Calculated properties

LaMn2SiGeC (P4mm) by PET-OMat-S (machine-learned potential) → bulk modulus 143 GPa
BeGe2HgP4 (I-4, no. 82) by PET-OMAD-S (machine-learned potential) → bulk modulus 81 GPa
AlGa7P4Sb4 (R3m, no. 160) by SevenNet-l3i5 (machine-learned potential) → bulk modulus 55 GPa
MgIr2O6 (P-421m) by MACE-MPA-0 (machine-learned potential) → bulk modulus 179 GPa
ScSi4TiZr4 (P4/m, no. 83) by PET-OMat-S (machine-learned potential) → bulk modulus 123 GPa
AgSnBi (I4mm) by rVV10 → bulk modulus 50 GPa
FeGaMnMo (F-43m, no. 216) by PET-OMat-S (machine-learned potential) → bulk modulus 231 GPa
Pb3CdSnTe5 (R-3m), R3m order with 14% unlike pairs by PET-MAD-S 1.6 (machine-learned potential) → bulk modulus 40 GPa
simple cubic arsenic by PET-OMAD-S (machine-learned potential) → bulk modulus 82 GPa; vs measured: As (R-3m): bulk modulus = 63.1 GPa (298 K)
AlAs4Ga2In (P-42m, no. 111) by PET-MAD-S 1.6 (machine-learned potential) → bulk modulus 62 GPa
Ti2GeSiO8 (I-4) by SevenNet-0 (machine-learned potential) → bulk modulus 199 GPa
BaGe5 (P6/mmm, no. 191) by PBEsol → bulk modulus 55 GPa
AlCuTe4Zn2 (Aem2, no. 39) by SevenNet-0 (machine-learned potential) → bulk modulus 47 GPa
Be3CdS4 (P-43m, no. 215) by PBEsol → bulk modulus 86 GPa
Mg2LiCd3Cu2 (C222) by SevenNet-l3i5 (machine-learned potential) → bulk modulus 58 GPa
Nb3GeN (Cmcm) by PET-OMat-S (machine-learned potential) → bulk modulus 201 GPa